According to r²SCAN shifted to the HSE06 gap, K2TlAl3F12 (space group R-3m) has an index of refraction at 589 nm for light polarized perpendicular to the c-axis of 1.47 and a real part of the refractive index for E ∥ c at 589 nm of 1.48.

According to r²SCAN+rVV10 shifted to the HSE06 gap, Rb₃InOS₂ (space group C2/m) has a refractive index (589 nm, 38° from c) of 1.85, a principal refractive index at 589 nm (47° from a) of 1.94 and an index of refraction along b at a wavelength of 589 nm of 1.98.

According to r²SCAN+rVV10 shifted to the HSE06 gap, linarite (PbCu(SO₄)(OH)₂) has a principal refractive index at 589 nm (33° from a) of 1.76, an index of refraction along b at a wavelength of 589 nm of 1.79 and a refractive index (589 nm, 18° from c) of 1.79. In the lab, it shows a refractive index of 1.83 (linarite, at 589 nm, birefringent, single value).

At the r²SCAN shifted to the HSE06 gap level, Cs₄La₃YO₈ (space group R-3m) shows an index of refraction at 589 nm for light polarized perpendicular to the c-axis of 1.97 and a real part of the refractive index for E ∥ c at 589 nm of 1.91.

According to r²SCAN+rVV10 shifted to the HSE06 gap, Ca₅P₃ (space group Pnma) has an index of refraction along a at a wavelength of 589 nm of 2.82, an index of refraction along b at a wavelength of 589 nm of 3.25 and a real part of the refractive index for E ∥ c at 589 nm of 2.94.

According to r²SCAN shifted to the HSE06 gap, CuHPO₃·2H₂O (space group P2₁2₁2₁) has an index of refraction along a at a wavelength of 589 nm of 1.63, an index of refraction along b at a wavelength of 589 nm of 1.63 and a real part of the refractive index for E ∥ c at 589 nm of 1.59.

At the r²SCAN+rVV10 shifted to the HSE06 gap level, CuSnBr₃ (space group C2/m) shows a principal refractive index at 589 nm (17° from a) of 2.21, an index of refraction along b at a wavelength of 589 nm of 2.34 and a refractive index (589 nm, 24° from c) of 2.42.

According to r²SCAN+rVV10 shifted to the HSE06 gap, Gd(NO₃)₃·6H₂O (space group P-1) has a principal refractive index at 589 nm (35° from a) of 1.55, a refractive index (589 nm, 7° from c) of 1.57 and a principal refractive index at 589 nm (55° from a) of 1.67.

According to r²SCAN+rVV10 shifted to the HSE06 gap, K₃LiPu₂Se₆ (space group C2/m) has a refractive index at 589 nm normal to the ab plane of 2.36, an index of refraction along b at a wavelength of 589 nm of 3.17 and an index of refraction along a at a wavelength of 589 nm of 3.19.

According to r²SCAN+U shifted to the HSE06 gap, ZnVP₂O₇ (space group P-1) has a refractive index at 589 nm nearly normal to the ab plane of 1.73, an index of refraction at 25° to the b-axis for a wavelength of 589 nm of 1.75 and a principal refractive index at 589 nm (16° from a) of 1.77.

At the r²SCAN+rVV10 shifted to the HSE06 gap level, TlCdBr₂Cl (space group P4/mmm) shows an index of refraction at 589 nm for light polarized perpendicular to the c-axis of 2.12 and a real part of the refractive index for E ∥ c at 589 nm of 2.10.

According to r²SCAN shifted to the HSE06 gap, Ru₂As₃P (space group Pm) has an index of refraction along b at a wavelength of 589 nm of 4.66, a refractive index (589 nm, 35° from c) of 5.09 and a principal refractive index at 589 nm (34° from a) of 5.12.

At the r²SCAN+rVV10 shifted to the HSE06 gap level, SrSb₂F₁₀ (space group Cc) shows an index of refraction along a at a wavelength of 589 nm of 1.55, an index of refraction along b at a wavelength of 589 nm of 1.58 and a refractive index at 589 nm normal to the ab plane of 1.58.

At the r²SCAN+rVV10 shifted to the HSE06 gap level, (N₂H₆)(C₂O₂N₈) (space group P-1) shows a principal refractive index at 589 nm (52° from a) of 1.52, an index of refraction at 45° to the b-axis for a wavelength of 589 nm of 2.01 and a refractive index (589 nm, 30° from c) of 2.03.

According to r²SCAN+U shifted to the HSE06 gap, K3Ca2MoO6 (space group C2/m) has an index of refraction along b at a wavelength of 589 nm of 1.97, a refractive index at 589 nm nearly normal to the ab plane of 1.97 and a principal refractive index at 589 nm (8° from a) of 2.18.

According to r²SCAN+rVV10 shifted to the HSE06 gap, Cs2Rb3H5 (space group C2/m) has a refractive index (589 nm, 54° from c) of 1.70, a principal refractive index at 589 nm (18° from a) of 1.71 and an index of refraction along b at a wavelength of 589 nm of 1.71.

According to r²SCAN+rVV10 shifted to the HSE06 gap, KCuTe (space group P-6m2) has an index of refraction at 589 nm for light polarized perpendicular to the c-axis of 3.08 and a real part of the refractive index for E ∥ c at 589 nm of 2.17.

At the r²SCAN+U shifted to the HSE06 gap level, CrW2O6 (space group P3) shows an index of refraction at 589 nm for light polarized perpendicular to the c-axis of 2.73 and a real part of the refractive index for E ∥ c at 589 nm of 2.38.

At the r²SCAN shifted to the HSE06 gap level, Ca2MgGe2O7 (space group P-421m) shows an index of refraction at 589 nm for light polarized perpendicular to the c-axis of 1.71 and a real part of the refractive index for E ∥ c at 589 nm of 1.76.

At the r²SCAN+rVV10 shifted to the HSE06 gap level, Cs₂PbBr₃Cl (space group Immm) shows an index of refraction along a at a wavelength of 589 nm of 1.91, an index of refraction along b at a wavelength of 589 nm of 2.05 and a real part of the refractive index for E ∥ c at 589 nm of 1.91.

At the r²SCAN+U shifted to the HSE06 gap level, rhombohedral lanthanum iron oxide shows an index of refraction at 589 nm for light polarized perpendicular to the c-axis of 2.35 and a real part of the refractive index for E ∥ c at 589 nm of 2.28.

At the r²SCAN+U+rVV10 shifted to the HSE06 gap level, Ni₅CoBr₁₂ (space group C2/m) shows a refractive index at 589 nm normal to the ab plane of 2.09, an index of refraction along b at a wavelength of 589 nm of 2.17 and an index of refraction along a at a wavelength of 589 nm of 2.17.

At the r²SCAN+U shifted to the HSE06 gap level, V₂P₃O₁₀ (space group P2₁/m) shows an index of refraction along b at a wavelength of 589 nm of 1.37, an index of refraction along a at a wavelength of 589 nm of 1.63 and a refractive index at 589 nm normal to the ab plane of 1.72.

According to r²SCAN shifted to the HSE06 gap, BiIn₂TaO₈ (space group Cmmm) has an index of refraction along a at a wavelength of 589 nm of 2.47, an index of refraction along b at a wavelength of 589 nm of 2.21 and a real part of the refractive index for E ∥ c at 589 nm of 2.45.

At the r²SCAN shifted to the HSE06 gap level, KLuMnS₃ (space group Cmcm) shows an index of refraction along a at a wavelength of 589 nm of 2.34, an index of refraction along b at a wavelength of 589 nm of 2.12 and a real part of the refractive index for E ∥ c at 589 nm of 2.37.

At the r²SCAN shifted to the HSE06 gap level, Cs₂OsO₂F₄ (space group I4/mmm) shows an index of refraction at 589 nm for light polarized perpendicular to the c-axis of 1.56 and a real part of the refractive index for E ∥ c at 589 nm of 1.97.

According to r²SCAN shifted to the HSE06 gap, InGaS₂ (space group I4/mcm) has an index of refraction at 589 nm for light polarized perpendicular to the c-axis of 3.11 and a real part of the refractive index for E ∥ c at 589 nm of 3.01.

At the r²SCAN shifted to the HSE06 gap level, barium zinc oxide (space group Pnma) shows an index of refraction along a at a wavelength of 589 nm of 1.97, an index of refraction along b at a wavelength of 589 nm of 2.00 and a real part of the refractive index for E ∥ c at 589 nm of 1.96.

According to r²SCAN shifted to the HSE06 gap, Ag₂CuCdCl₆ (space group P1) has a principal refractive index at 589 nm (28° from a) of 2.39, a refractive index (589 nm, 57° from c) of 1.97 and an index of refraction at 29° to the b-axis for a wavelength of 589 nm of 2.33.

At the r²SCAN+rVV10 shifted to the HSE06 gap level, La₇MnCl₁₂ (space group R-3) shows an index of refraction at 589 nm for light polarized perpendicular to the c-axis of 2.16 and a real part of the refractive index for E ∥ c at 589 nm of 2.52.

According to r²SCAN+rVV10 shifted to the HSE06 gap, C₇H₈N₄ (space group P2₁2₁2) has an index of refraction along a at a wavelength of 589 nm of 1.76, an index of refraction along b at a wavelength of 589 nm of 1.86 and a real part of the refractive index for E ∥ c at 589 nm of 1.65.

At the r²SCAN+U shifted to the HSE06 gap level, Mn₃Fe₂O₈ (space group C2/m) shows a principal refractive index at 589 nm (29° from a) of 2.29, an index of refraction along b at a wavelength of 589 nm of 2.33 and a refractive index (589 nm, 41° from c) of 2.60.